First-principles data

Q: What does DFT (PBE) give for a 2D sheet of Cr1 Te2 (+2% uniaxial strain in its plane, at right angles to a shortest lattice vector)?
A: The work function Φ is 5.1 eV.

Q: What does MACE-MPA-0 (machine-learned potential) give for tetragonal ordered HgSe0.25Te0.75 [No. 115]?
A: The wavenumber of the lowest-lying optical phonon at the Brillouin zone centre (negative if imaginary) is 21.62 cm-1.

Q: What does DFT (PBE) give for Pb2TiSnO6 [Fm-3m] (-1% uniaxial strain along [110])?
A: The density is 8.494 g/cc, the average nearest-neighbour interatomic distance is 2.145 Å, the shortest bond length from Pb to its first coordination sphere is 2.789 Å, the longest Pb–X distance (X = first-shell neighbor) is 2.936 Å and the average transverse strain is 0.405 %.

Q: What does SevenNet-l3i5 (machine-learned potential) give for orthorhombic Ir1 Nb1 O8 Ru2 [No. 35] (-1% uniaxial strain along [001])?
A: The strain energy is 0.502 meV atom⁻¹ and the stress along the uniaxial loading direction (positive for tension) is -1.387 GPa.